First-principles data

According to DFT (PBE), rhombohedral CuCdHfSnO6 [R3] (remark: doubtful: it includes the strain energy of another functional's geometry) has an energy of mixing from CuCdSn2O6 and CuCdHf2O6 in the R3 structure of 15.77 meV/atom.